Simulation summary

Calculations on the Al-terminated Al3Ta(110) surface with one Al atom at 5.3 Å depth replaced by In with rev-vdW-DF2 (remark: this method missed its lab check on pure metals) yield an E_subst for In replacing Al, with μ(In) = E(InH3, gas) − (3/2)E(H2, gas) and μ(Al) = E(solid Al) per atom of -1.03 eV.
With r2SCAN+rVV10 on rescaled rev-vdW-DF2 geometries, we obtain for substitutional Br at a top-layer Si site of the Si-terminated tetragonal MoSi2(112) surface (relaxed Br position: off-site) (remark: the same calculation in rev-vdW-DF2 missed its lab check on pure metals; metastable, as the impurity lies lower away from the site) a formation energy of substitutional Br on the Si site relative to HBr(g) − 1/2 H2(g) and Si(s) of -0.39 eV and an E_seg (vs. equivalent site 4.4 Å deep, negative when this site is preferred) of -4.44 eV.